{"compound": "clean monoclinic HfO2(001) surface", "system": "C atom (bonded to 2 H and C, and to Hf of the surface) of intact adsorbed C2H4, surface coverage 0.95 nm⁻²", "method": "r²SCAN on r²SCAN+rVV10 geometries", "remark": "the surface is metastable, as it has a lower form; a bond of the surface opens", "Bader effective charge of carbon in the ground state [e]": -0.50, "QTAIM charge of C in the presence of the core hole, including the hole's charge [e]": -1.23, "increase in the adsorbate's Bader electron population with the core hole (an overestimate of the charge transfer)": 0.34}